Simulation summary

PET-MAD-S 1.6 (machine-learned potential) gives TiMoSi2 (Pmn21) (+1.5% shear strain between [001] and [100]) (remark: doubtful: it relaxed to a cell whose proportions differ from the given one's by over 8%) a strain energy of 1.077 meV/atom and a shear stress component of 1.615 GPa.
PET-OMat-S (machine-learned potential) gives AlInSc<sub>2</sub>N<sub>4</sub> (No. 12) (strained +4.5% in shear between [010] and [100]) a strain energy of 5.671 meV/atom and a shear stress component of 3.661 GPa.